orthorhombic praseodymium metaphosphate (C2221, orthorhombic) by r2SCAN -> phonon cutoff frequency 1368 cm-1, highest LO phonon frequency at Γ 1363 cm-1
orthorhombic lead sulfide (Pnma, orthorhombic), electron transport by PBEsol on HSE06 bands + spin-orbit coupling -> conductivity effective mass along a at 300 K 0.40 m0, conductivity effective mass m*b (300 K) 0.29 m0, m*_cond (∥ c, 300 K) 0.31 m0